DFT results

an O vacancy near the interface of amorphous SiO2 on amorphous InGaZnO4 (model 2), 3.2 Å into the amorphous InGaZnO4 from interface 1, total charge +1, reaction: H in the O vacancy → the vacancy + H on a nearby anion by HISS + transition-state theory with a kT/h prefactor (remark: one path at one site in one model; an end point may not be fully relaxed; not checked against measurements) => base-10 logarithm of the zero-point-corrected forward rate in s⁻¹ at 125 °C -5.3, base-10 logarithm of the zero-point-corrected forward rate in s⁻¹ at 400 °C 2.4, decadic logarithm of the ZPVE-corrected rate constant of the reverse reaction in s⁻¹ at 125 °C 8.6, decadic logarithm of the ZPVE-corrected rate constant of the reverse reaction in s⁻¹ at 400 °C 10.6